{"compound": "ZrO2(001) [P42/nmc]/BN(0001) [P63/mmc] junction, lattice match 2", "method": "r2SCAN+rVV10", "ideal work of separation (W_sep) [J m-2]": 0.320, "shortest film–substrate distance [Å]": 2.91, "interface dipole Δ [eV]": 0.0905}
{"compound": "CuBC4N4", "space_group": "P-43m", "method": "r2SCAN", "bulk modulus [GPa]": 68}
{"compound": "MgF2(100) [P42/mnm]/KLuS2(10-11) [R-3m] junction", "method": "r2SCAN+rVV10", "ideal work of separation (W_sep) [J m-2]": 0.673, "shortest film–substrate distance [Å]": 2.12, "interface dipole Δ [eV]": 0.922}
{"compound": "TaS2 contact to monolayer MoS2", "method": "r2SCAN+rVV10 with HSE06 band edges", "remark": "this method failed a lab check: a barrier's change between two contacts, against spectra", "Schottky barrier to the conduction band [eV]": 1.72, "Schottky barrier to the valence band [eV]": 0.362}
{"compound": "Ir(001) on MgF2(110) (rutile structure)", "method": "r2SCAN+rVV10", "interfacial separation [Å]": 2.22}
{"compound": "F-43m InAs(110) on Pna21 BiInO3(010)", "method": "r2SCAN+rVV10 with HSE06 band edges", "band offset VBM(InAs) − VBM(BiInO3) [eV]": 1.78, "band offset CBM(InAs) − CBM(BiInO3) [eV]": -1.77}
{"compound": "K2SiF6(111) [Fm-3m]/BiNbO4(010) [Pnna] junction", "method": "r2SCAN+rVV10", "ideal work of separation (W_sep) [J m-2]": 0.341, "shortest film–substrate distance [Å]": 2.70, "interface dipole Δ [eV]": 0.304}
{"compound": "F-43m AlP(110) on Ia-3 Ho2O3(110)", "method": "r2SCAN+rVV10 with HSE06 band edges", "remark": "4f levels left out", "band offset VBM(AlP) − VBM(Ho2O3) [eV]": 3.05, "band offset CBM(AlP) − CBM(Ho2O3) [eV]": -0.221}
{"compound": "Re(0001) on YVO4(100) (zircon structure)", "method": "r2SCAN+rVV10", "remark": "this method failed a lab check: a work of adhesion's change between two substrates", "separation work [J m-2]": 1.00, "W_ad (capped at 2γ_metal) [J m-2]": 1.00, "contact angle [degrees]": 133}
{"compound": "BaF2(110) [Fm-3m]/CuInS2(110) [I-42d] junction", "method": "r2SCAN+rVV10", "ideal work of separation (W_sep) [J m-2]": 0.550, "shortest film–substrate distance [Å]": 2.09, "interface dipole Δ [eV]": -2.05}
{"compound": "SrS(100) [Fm-3m]/MgO(100) [Fm-3m] junction, lattice match 2", "method": "r2SCAN+rVV10", "ideal work of separation (W_sep) [J m-2]": 0.471, "shortest film–substrate distance [Å]": 2.68, "interface dipole Δ [eV]": 0.0146}
{"compound": "Ta2C(01-11) [P-3m1]/AlSb(110) [F-43m] junction", "method": "r2SCAN+rVV10", "remark": "this method failed a lab check: work of separation", "ideal work of separation (W_sep) [J m-2]": 1.90}
{"compound": "ZnGeP2(110) [I-42d]/Ba2TiO4(10-1) [P21/c] junction", "method": "r2SCAN+rVV10", "ideal work of separation (W_sep) [J m-2]": 1.18, "shortest film–substrate distance [Å]": 1.84, "interface dipole Δ [eV]": 3.06}
{"compound": "Ge0.9375Sn0.0625/GaAs0.5Sb0.5 on In0.2Ga0.8As(110)", "method": "HSE06 with spin–orbit coupling", "band offset VBM(Ge0.9375Sn0.0625) − VBM(GaAs0.5Sb0.5) [eV]": 0.115, "calculated energy gap of Ge0.9375Sn0.0625 [eV]": 0.370, "calculated energy gap of GaAs0.5Sb0.5 [eV]": 0.845}
{"compound": "InxGa1−xAs (x = 0.4375)/InxAl1−xP (x = 0.125) heterostructure on a (001) GaAs substrate", "method": "HSE06 with spin–orbit coupling", "band offset CBM(In0.125Al0.875P) − CBM(In0.4375Ga0.5625As) [eV]": 0.164, "band offset VBM(In0.4375Ga0.5625As) − VBM(In0.125Al0.875P) [eV]": 1.00, "calculated energy gap of In0.4375Ga0.5625As [eV]": 0.784, "calculated energy gap of In0.125Al0.875P [eV]": 1.95}
{"compound": "BiVO4(010) [C2/c] grown on YCuO2(10-10) [P63/mmc]", "method": "r2SCAN+rVV10 with HSE06 band edges", "band offset VBM(BiVO4) − VBM(YCuO2) [eV]": -0.758, "band offset CBM(BiVO4) − CBM(YCuO2) [eV]": -1.55}